Within DFT-PBEsol, W9Cu (Cmmm) is found to have a calculated band gap of 0.00 eV. Within DFT-r2SCAN, Sc4Mn2Fe2Si3Ge (Pm) (+3% biaxial strain in the (010) plane) is found to have a density of states within about 0.4 eV of the Fermi level of 0.636 states/eV per atom, a spin polarisation near the Fermi level of -22.21 %, a largest spin moment on one atom of 3.590 μB, an energy relative to the unstrained cell of 12.62 meV/atom and a mean in-plane stress, positive in tension of 3.861 GPa. Within r2SCAN-L, β-beryllium oxide (uniaxial ε_[100] = -3%, ε⊥ = 0) is found to have a hole mass (harmonic mean over directions) of 3.773 m_e, an energy relative to the unstrained cell of 7.481 meV/atom and a uniaxial stress, positive in tension of -10.37 GPa. Within rVV10, C4H12Br4FeP (F-43m) (at 1.5 GPa) is found to have a magnetic moment of 0.23 μB/atom.